DFT results

Crystal  Case  Functional  Remark  ¹⁷O C_Q [MHz]
am-InGaZnO₄  O atom (bonded to 2 In, 1 Ga and 1 Zn; 3.33 Å from the defect) at an O vacancy holding two H (charge 0; as two H on metals; the missing O was bonded to 1 In, 1 Ga and 1 Zn; nearest metals Ga at 1.9 Å, Zn at 2.3 Å, In at 2.5 Å, Ga at 2.8 Å and Ga at 3.1 Å)  HSE06 on r2SCAN geometries  such values missed their lab check; a learned potential made the glass; includes a lasting rearrangement of the glass  0.67